When a selenium atom occupying an arsenic lattice site complexed with a magnesium atom occupying a gallium lattice site in gallium arsenide (in its lowest form at each charge) is calculated with HSE06 hybrid DFT, the lowest principal elastic dipole moment at charge 0 (positive sign: defect expands the lattice) is 3.3 eV, the middle principal value of the elastic dipole tensor Pij at q = 0 (positive = expands the crystal) is 4.2 eV and the highest principal component of the elastic dipole tensor, P_max (charge state 0, positive for expansion of the host) is 4.2 eV.
When a titanium atom occupying an aluminum lattice site complexed with a hafnium atom occupying an aluminum lattice site in aluminum nitride (in its lowest form at each charge) is calculated with DD-r²SCAN (remark: not checked against measurements), the lowest principal elastic dipole moment at charge 0 (positive sign: defect expands the lattice) is 15.2 eV, the middle principal value of the elastic dipole tensor Pij at q = 0 (positive = expands the crystal) is 18.5 eV and the highest principal component of the elastic dipole tensor, P_max (charge state 0, positive for expansion of the host) is 26.1 eV.
When a carbon-site vacancy complexed with a titanium atom occupying a silicon lattice site in 4H-silicon carbide (in its lowest form at each charge) is calculated with HSE06 hybrid DFT (remark: not checked against measurements), the P_min (q = +2, EF at VBM), lowest principal value of the elastic dipole tensor Pij (P > 0 for expansion) is -7.9 eV, the elastic dipole tensor, middle principal component, q = +2, EF at VBM, positive if the defect expands the lattice is 3.8 eV and the P_max(q = +2, EF = E_VBM), largest eigenvalue of the elastic dipole tensor (positive = expansion) is 10.5 eV.
We ran DD-r²SCAN on Bi on Si's site next to interstitial N in diamond cubic Si (Fd-3m) (in its lowest form at each charge) and found that its P_min (q = +2, EF at VBM), lowest principal value of the elastic dipole tensor Pij (P > 0 for expansion) is 2.1 eV, its elastic dipole tensor, middle principal component, q = +2, EF at VBM, positive if the defect expands the lattice is 15.8 eV and its P_max(q = +2, EF = E_VBM), largest eigenvalue of the elastic dipole tensor (positive = expansion) is 23.9 eV.
We ran r2SCAN meta-GGA on a nitrogen atom occupying an oxygen lattice site complexed with an indium atom occupying a hafnium lattice site in m-hafnium oxide (in its lowest form at each charge) (remark: the supercell may bias an open shell's anisotropy; not checked against measurements) and found that its P_min (q = +3, EF at VBM), lowest principal value of the elastic dipole tensor Pij (P > 0 for expansion) is 5.8 eV, its elastic dipole tensor, middle principal component, q = +3, EF at VBM, positive if the defect expands the lattice is 13.2 eV and its P_max(q = +3, EF = E_VBM), largest eigenvalue of the elastic dipole tensor (positive = expansion) is 17.0 eV.
When a silicon atom occupying a gallium lattice site complexed with a manganese atom occupying a gallium lattice site in gallium nitride (in its lowest form at each charge) is calculated with r2SCAN meta-GGA (remark: not checked against measurements), the P_min (q = +1, EF at VBM), lowest principal value of the elastic dipole tensor Pij (P > 0 for expansion) is -9.5 eV, the elastic dipole tensor, middle principal component, q = +1, EF at VBM, positive if the defect expands the lattice is -2.7 eV and the P_max(q = +1, EF = E_VBM), largest eigenvalue of the elastic dipole tensor (positive = expansion) is -0.7 eV.
We ran HSE06 hybrid DFT on a germanium interstitial in monoclinic zirconia (in the lowest form on its migration path) (remark: a rival form or path lies close; not checked against measurements) and found that its lowest principal elastic dipole moment at charge 0 (positive sign: defect expands the lattice) is 7.2 eV, its middle principal value of the elastic dipole tensor Pij at q = 0 (positive = expands the crystal) is 18.4 eV and its highest principal component of the elastic dipole tensor, P_max (charge state 0, positive for expansion of the host) is 24.8 eV.
When a beryllium interstitial in zircon-type ZrSiO₄ (in the lowest form on its migration path) is calculated with r2SCAN meta-GGA (remark: not checked against measurements), the P_min (q = +2, EF at VBM), lowest principal value of the elastic dipole tensor Pij (P > 0 for expansion) is 3.0 eV, the elastic dipole tensor, middle principal component, q = +2, EF at VBM, positive if the defect expands the lattice is 5.9 eV and the P_max(q = +2, EF = E_VBM), largest eigenvalue of the elastic dipole tensor (positive = expansion) is 7.1 eV.
We ran DD-r²SCAN on F on O's site next to Zn on Ga's site in β-Ga2O3 (C2/m) (in its lowest form at each charge) (remark: the supercell may bias an open shell's anisotropy; not checked against measurements) and found that its P_min (q = +1, EF at VBM), lowest principal value of the elastic dipole tensor Pij (P > 0 for expansion) is 3.7 eV, its elastic dipole tensor, middle principal component, q = +1, EF at VBM, positive if the defect expands the lattice is 5.9 eV and its P_max(q = +1, EF = E_VBM), largest eigenvalue of the elastic dipole tensor (positive = expansion) is 6.6 eV.
We ran DD-r²SCAN on a phosphorus-site vacancy complexed with a magnesium atom occupying an indium lattice site in indium phosphide (in its lowest form at each charge) and found that its lowest principal elastic dipole moment at charge 0 (positive sign: defect expands the lattice) is -10.1 eV, its middle principal value of the elastic dipole tensor Pij at q = 0 (positive = expands the crystal) is -4.0 eV and its highest principal component of the elastic dipole tensor, P_max (charge state 0, positive for expansion of the host) is -2.7 eV.
We ran HSE06 hybrid DFT on a boron-site vacancy complexed with a carbon atom occupying an arsenic lattice site in cubic boron arsenide (in its lowest form at each charge) (remark: not checked against measurements) and found that its lowest principal elastic dipole moment at charge 0 (positive sign: defect expands the lattice) is -15.5 eV, its middle principal value of the elastic dipole tensor Pij at q = 0 (positive = expands the crystal) is -15.5 eV and its highest principal component of the elastic dipole tensor, P_max (charge state 0, positive for expansion of the host) is -2.9 eV.
When a zinc atom occupying an aluminum lattice site complexed with a zinc atom occupying an aluminum lattice site in sapphire (alumina) (in its lowest form at each charge) is calculated with r2SCAN meta-GGA (remark: the supercell may bias an open shell's anisotropy; not checked against measurements), the lowest principal elastic dipole moment at charge 0 (positive sign: defect expands the lattice) is 11.7 eV, the middle principal value of the elastic dipole tensor Pij at q = 0 (positive = expands the crystal) is 14.3 eV and the highest principal component of the elastic dipole tensor, P_max (charge state 0, positive for expansion of the host) is 15.0 eV.